r²SCAN+rVV10 gives ZrNbSTe₃ [No. 156] a near-Fermi-level density of states (DOS, window half-width ≈ 0.2 eV) of 0.694 states/eV per atom, a Hill-averaged shear modulus GH of 21.51 GPa, a Hill-averaged Young's modulus of 52.76 GPa, an elastic tensor component C11 of 88.34 GPa, an elastic tensor component C12 of 20.57 GPa and an elastic tensor component C13 of 13.82 GPa.